According to r2SCAN meta-GGA, ScAlF6 in P312, trigonal has a calculated density of 3.36 g cm⁻³ and a cohesive energy per atom of 5.65 eV/atom.
At the DFT (PBEsol) level, ZrVSi in P4/nmm, tetragonal shows a resistivity ρ at 300 K of 20.2 μΩ·cm.
According to HSE06 hybrid DFT, Cs3Sn2Br9 in P6_3mc, hexagonal has a theoretical minimum vertical gap between the valence and conduction bands of 1.48 eV.
At the PBEsol, fully quasi-harmonic level, VAl3B4 in R-3m shows a PBEsol orientation-averaged coefficient of linear thermal expansion α at room temperature in the full quasiharmonic approximation of 12.5 ppm/K.